Task: estimate the PBEsol result for tetragonal Zr5In2Sn [I4/mmm].
Answer: N(E) within ~0.2 eV of E_F 0.888 states/eV per atom

Task: estimate the PET-OMat-S (machine-learned potential) result for Mg4Sn3 [Immm] (remark: without LO-TO splitting).
Answer: highest phonon wavenumber at q = 0 (without LO–TO splitting) 222 1/cm

Q: What does v2-sregTM give for cubic CoRu2Sb [Fm-3m] (+2% biaxial strain in the (111) plane)?
A: The computed band gap is 0.00 eV.

Q: What does HSE06 give for monoclinic ZrMnO4 [P21/c]?
A: The computed band gap is 2.32 eV.

Task: estimate the r²SCAN+D3(BJ) result for monoclinic Mg3LuSc2N3O3 [C2/m].
Answer: cell volume per atom 10.9 Å³ per atom

Q: What does r²SCAN+rVV10 give for H4NiO2I2 [Pmna] (at 2.5 GPa)?
A: The lattice parameter a is 8.496 Å, the unit-cell edge length b is 3.881 Å, the lattice parameter c is 7.729 Å, the ρ is 4.542 g/cm³, the mean nearest-neighbour distance is 1.437 Å and the mean distance d_avg of the 2 nearest atoms from the Ni site is 1.992 Å.

Task: estimate the r2SCAN result for orthorhombic In5AlAs4Sb2 [Pmm2].
Answer: heat of formation -0.34 eV atom⁻¹

Task: estimate the r2SCAN result for monoclinic ordered Ru3Al2.5Ga1.5 [Pm].
Answer: heat of formation -0.46 eV atom⁻¹

Task: estimate the MS2 result for V4InAlC2 [P-6m2] (remark: doubtful: it includes the strain energy of another functional's geometry).
Answer: heat of formation -0.44 eV atom⁻¹

Q: What does vdW-DF give for tetragonal ordered Sn0.75Si0.25O2 [I-42m] (remark: doubtful)?
A: The hole effective mass (harmonic mean over directions) is 4.553 m_0.

Task: estimate the r2SCAN result for rhombohedral Cu3AuSn6 [R-3m] (-2% uniaxial strain along [0001]).
Answer: cell volume per atom 21.4 Å³ per atom

Task: estimate the PBE result for La2NiGa10 [I4/mmm].
Answer: heat of formation -0.48 eV atom⁻¹